First-principles data

Q: What does r2SCAN give for a (110) slab of half-Heusler TaIrGe (10.5 Å thin film)?
A: The WF is 4.45 eV.

Q: What does r2SCAN+D3(BJ) give for a sheet of GaSF (R3m, rhombohedral) (4-layer-thick film) (remark: doubtful)?
A: The WF is 2.85 eV.

Q: What does TASK give for the (100) surface of CaPdZn2Ge (Imm2) (8.3 Å film)?
A: The WF is 3.07 eV.

Q: What does PBEsol give for a (101) slab of Nb2PdSi2 (P4/mbm, tetragonal) (12.7 Å thin film)?
A: The WF is 4.00 eV.

Q: What does r2SCAN give for a (110) slab of Hf2CuGa (Fm-3m, cubic) (4.6 Å thin film)?
A: The WF is 4.24 eV.

Q: What does HSE06 give for a (110) film of CaP3 (film thickness ~11 Å)?
A: The WF is 4.07 eV.

Task: estimate the vdW-DF2 result for a (11-20) slab of La3Pd2Ag (R-3c, rhombohedral) (7.7 Å thin film) (remark: doubtful: the cells may differ in a second way, such as a distortion that only some of them made, so their differences needn't come from the stated change).
Answer: WF 3.32 eV

Task: estimate the PBEsol result for a (110) slab of TaVW4 (P4/mmm, tetragonal) (6.7 Å thin film).
Answer: WF 4.90 eV

Task: estimate the rev-vdW-DF2 result for a (10-10) slab of Ca3PdIn3Sn2 (P-62m, hexagonal) (13.1 Å thin film).
Answer: WF 3.44 eV

Task: estimate the LDA result for a (100) slab of WCoNi2 (I4/mmm, tetragonal) (7.0 Å thin film).
Answer: WF 5.16 eV

Task: estimate the r2SCAN result for a (0001) slab of Cu2Sn3 (R-3c, rhombohedral) (10.5 Å thin film).
Answer: WF 4.28 eV

Q: What does HSE12s give for a (110) film of NiFe (thickness ≈ 10 Å, indexed as {110} in the underlying cubic cell, Mn substituted for the outermost Fe)?
A: The WF is 3.70 eV.

Task: estimate the LDA result for a (10-11) slab of Ag2CuAl2 (R-3m, rhombohedral) (4.9 Å thin film).
Answer: WF 4.40 eV

Q: What does HISS+SOC give for a (100) slab of HfAuAg (P4/nmm, tetragonal) (5.1 Å thin film)?
A: The WF is 3.89 eV.

Q: What does r2SCAN give for a (110) slab of Mg5Rh4Pd (P4/mmm, tetragonal) (8.8 Å thin film)?
A: The WF is 4.29 eV.

Task: estimate the PBEsol result for a (001) slab of Ba5As2 (C2/c, monoclinic) (4.3 Å thin film).
Answer: WF 2.10 eV